| formula | symmetry | case | functional | result |
|---|---|---|---|---|
| Gd$_{3}$Pd$_{2}$Ni$_{11}$B$_{2}$ | Cmmm, #65 | - | PBE+U | calculated gap between filled and empty bands at the mesh's k-points, which can be wider than the band gap (0 if under 0.1 eV) 0.00 eV |
| Y$_{2}$Ga$_{3}$AlN$_{6}$ | Cm, #8 | - | r2SCAN | density 5.250 g/cm³; mean distance to the nearest neighbour 1.977 Å; lattice constant a 11.24 Å; lattice constant b 3.339 Å; lattice constant c 9.221 Å; β of the conventional cell 114.5 ° |
| Y$_{3}$Sc$_{2}$InN$_{6}$ | Cm, #8 | (001) in-plane biaxial strain of -1% | SevenNet-l3i5 (machine-learned potential) | volume 13.3 Å³/atom |
| LuYAl2O6 | Fm-3m | on the lattice of LaYAl2O6 | PBEsol | electron effective mass 0.46 m_e |
| Ba$_{2}$HfZrP$_{4}$ | P4mm, #99 | (001) in-plane biaxial strain of +1% | PBEsol | volume 27.9 Å³/atom |
| HfVTiO$_{6}$ | P3m1, #156 | at p = 10 GPa | r2SCAN+rVV10 | density of states within about 0.2 eV of the Fermi level 0.258 states/eV per atom; spin polarisation near the Fermi level 100 %; largest spin moment on one atom 1.073 μB |
| Al$_{2}$MnNi | P4/mmm, #123 | (100) in-plane biaxial strain of -1.5% | PBE | lattice constant c 6.322 Å; density 5.622 g/cm³; mean distance to the nearest neighbour 2.510 Å; shortest distance from Mn to its first shell of neighbours 2.579 Å; longest distance from Mn to its first shell of neighbours 2.838 Å; strain normal to the (100) plane 1.296 % |
| W$_{2}$PtNi | Pmmm, #47 | - | PBE | volume 14.6 Å³/atom |